First-principles data

[SevenNet-l3i5 (machine-learned potential)] B2 ScCd (Pm3̄m): aggregate compressional wave velocity VP = 3.793 km/s, transverse sound velocity vt of the polycrystalline aggregate = 1.734 km/s, Debye temperature from elastic wave velocities = 206.7 K
[SevenNet-l3i5 (machine-learned potential)] Mn₃Ga (Pm3̄n) (remark: not the ground state): aggregate compressional wave velocity VP = 6.170 km/s, transverse sound velocity vt of the polycrystalline aggregate = 2.936 km/s, Debye temperature from elastic wave velocities = 432.7 K
[DFT (PBE)] NaCl-type tin monosulfide: aggregate compressional wave velocity VP = 4.386 km/s, transverse sound velocity vt of the polycrystalline aggregate = 2.498 km/s, Debye temperature from elastic wave velocities = 283.0 K; vs measured: SnS (Pnma): longitudinal speed of sound = 3715 m/s, or 3.715 km/s (ultrasonic pulse echo), transverse speed of sound = 1701 m/s (ultrasonic pulse echo), Debye temperature = 190 K (effective lattice temperature seen by Sn, high-temperature region, 119Sn Mössbauer recoil-free fraction)
[MACE-MPA-0 (machine-learned potential)] PdCd₃ (Pm3̄m), on the lattice of PdAu3: aggregate compressional wave velocity VP = 4.107 km/s, transverse sound velocity vt of the polycrystalline aggregate = 1.851 km/s, Debye temperature from elastic wave velocities = 240.1 K
[DFT (PBE)] barium titanium sulfide (R3m): aggregate compressional wave velocity VP = 4.592 km/s, transverse sound velocity vt of the polycrystalline aggregate = 2.390 km/s, Debye temperature from elastic wave velocities = 280.0 K
[PET-MAD-S 1.6 (machine-learned potential)] zinc blende gallium bismuthide: aggregate compressional wave velocity VP = 3.224 km/s, transverse sound velocity vt of the polycrystalline aggregate = 1.824 km/s, Debye temperature from elastic wave velocities = 190.0 K
[PET-OMat-S (machine-learned potential)] spinel CdY2Se4 (Fd-3m): aggregate compressional wave velocity VP = 3.914 km/s, transverse sound velocity vt of the polycrystalline aggregate = 1.904 km/s, Debye temperature from elastic wave velocities = 206.4 K
[SevenNet-l3i5 (machine-learned potential)] L12 TaIr₃: aggregate compressional wave velocity VP = 4.848 km/s, transverse sound velocity vt of the polycrystalline aggregate = 2.346 km/s, Debye temperature from elastic wave velocities = 317.2 K
[DFT (r2SCAN)] PaN (P63mc): aggregate compressional wave velocity VP = 4.165 km/s, transverse sound velocity vt of the polycrystalline aggregate = 1.941 km/s, Debye temperature from elastic wave velocities = 246.4 K
[DFT (PBEsol)] wurtzite SiGe: aggregate compressional wave velocity VP = 6.233 km/s, transverse sound velocity vt of the polycrystalline aggregate = 3.687 km/s, Debye temperature from elastic wave velocities = 437.6 K
[rigid-ion Morse (force field)] CoCaCr₄O₈ (F4̄3m) (remark: not the ground state): aggregate compressional wave velocity VP = 7.165 km/s, transverse sound velocity vt of the polycrystalline aggregate = 3.179 km/s, Debye temperature from elastic wave velocities = 474.3 K
[PET-OMAD-S (machine-learned potential)] LuCu₂Tl (Fm3̄m): aggregate compressional wave velocity VP = 3.283 km/s, transverse sound velocity vt of the polycrystalline aggregate = 1.593 km/s, Debye temperature from elastic wave velocities = 206.0 K
[SevenNet-l3i5 (machine-learned potential)] Al3As2Sb (C222): aggregate compressional wave velocity VP = 5.055 km/s, transverse sound velocity vt of the polycrystalline aggregate = 2.657 km/s, Debye temperature from elastic wave velocities = 298.2 K
[DFT (LDA)] gallium phosphide (F4̄3m), on the lattice of InP: aggregate compressional wave velocity VP = 4.675 km/s, transverse sound velocity vt of the polycrystalline aggregate = 3.358 km/s, Debye temperature from elastic wave velocities = 370.3 K; vs measured: unstrained GaP (zincblende, F-43m): Debye temperature = 456 K
[SevenNet-l3i5 (machine-learned potential)] cubic strontium stannate (Pm3̄m), at 12 GPa: aggregate compressional wave velocity VP = 7.220 km/s, transverse sound velocity vt of the polycrystalline aggregate = 4.044 km/s, Debye temperature from elastic wave velocities = 570.8 K
[DFT (PBE)] rock salt scandium nitride: aggregate compressional wave velocity VP = 9.770 km/s, transverse sound velocity vt of the polycrystalline aggregate = 6.050 km/s, Debye temperature from elastic wave velocities = 880.6 K; vs measured: Debye temperature = 721 K